low-density a-InGaZnO₄ model with ρ = 4.75 g·cm⁻³, O atom (neighbours In at 2.00 Å (which has 4 O), In at 2.02 Å (4 O); 1.95 Å from the defect) with the most spin in its sphere at an O vacancy holding one H (charge 0; as H on metal; the missing O was bonded to 3 In; nearest metals In at 2.2 Å, In at 2.3 Å, In at 2.4 Å, Zn at 3.2 Å and In at 3.7 Å) by HSE06 on r2SCAN geometries (remark: a learned potential made the glass; it may ionize in a larger cell; this form is never the stable one in HSE06) -> net s spin on the atom (in its PAW sphere) 0.006 electrons, net p spin on the atom (in its PAW sphere) 0.187 electrons
amorphous In-Ga-Zn oxide (In:Ga:Zn = 1:2:1), O atom (neighbours Ga at 1.85 Å (which has 4 O), Ga at 1.88 Å (4 O), Zn at 2.05 Å (5 O); 2.89 Å from the defect) at an O vacancy with one H 3.7 Å away (charge 0; as H on metal; the missing O was bonded to 1 In and 2 Ga; the metals nearest to the vacant site are In at 1.7 Å, Ga at 1.8 Å, In at 2.7 Å, Ga at 2.8 Å and Ga at 3.2 Å) by r²SCAN (remark: a learned potential made the glass; it may ionize in a larger cell; this form is never the stable one in HSE06) -> net s spin on the atom (in its PAW sphere) 0.011 electrons, net p spin on the atom (in its PAW sphere) 0.056 electrons
In-Ga-Zn oxide (amorphous, 1:3:2 metal atomic ratio), Zn atom (neighbours O at 1.90, 1.95 and 2.09 Å; nearest metal Zn at 2.82 Å; 1.38 Å from the defect) at an O vacancy with one H 3.6 Å away (charge 0; as H on metal; the missing O was bonded to 1 Ga and 3 Zn; the metals nearest to the vacant site are Zn at 1.4 Å, Ga at 1.8 Å, Ga at 3.2 Å, Zn at 3.4 Å and Ga at 3.6 Å) by r²SCAN (remark: a learned potential made the glass; this form is never the stable one in HSE06) -> net s spin on the atom (in its PAW sphere) 0.034 electrons, net p spin on the atom (in its PAW sphere) 0.035 electrons, net d spin on the atom (in its PAW sphere) 0.009 electrons
a-Ga-Zn-O (cation ratio Ga:Zn = 5:1), O atom (neighbours Ga at 1.84 Å (which has 4 O), Ga at 1.86 Å (3 O), Zn at 2.00 Å (4 O); 2.42 Å from the defect) at an O vacancy holding one H (charge 0; as H on metal; the missing O was bonded to 2 Ga and 1 Zn; nearest metals Ga at 1.8 Å, Zn at 2.0 Å, Ga at 2.2 Å, Ga at 2.6 Å and Ga at 2.8 Å) by LAK on r2SCAN geometries (remark: a learned potential made the glass; it may ionize in a larger cell; this form is never the stable one in HSE06) -> net s spin on the atom (in its PAW sphere) 0.005 electrons, net p spin on the atom (in its PAW sphere) 0.048 electrons